crystal; case; theory; remark; +2/0 trap level above the Si0.75Ge0.25 valence band edge [eV]; depth of the (+2/0) level below the Si0.75Ge0.25 conduction band minimum [eV]; E_t − E_v (+2/0), a-SiO2 [eV]; trap level (+2/0) below E_C of a-SiO2 [eV]; -2/-3 trap level above the Si0.75Ge0.25 valence band edge [eV]; depth of the (-2/-3) level below the Si0.75Ge0.25 conduction band minimum [eV]
Ge monovacancy in the vicinity of the Si0.75Ge0.25(110)/SiO2 interface with Si0.75Ge0.25 epitaxially strained to Si; 2.9 Å deep in Si0.75Ge0.25 from interface 1, site coordinated by 1 Ge and 3 Si; DFT-HSE06; "one site in one model; one charge is only metastable; the defect moves or rebonds away from this site; not converged with the cell's size; this method missed its lab check"; -0.18; 1.07; 3.64; 3.83; 1.26; -0.36